Computed values

Calculations on fcc Rh(110) after random deposition of 8.2 O atoms per nm² and a subsequent anneal (arithmetic mean, n = 2 samples, simulation cell 123 Å² in area) with r2SCAN yield an average Rh-O bonding distance, added atoms to substrate atoms of 1.96 angstrom.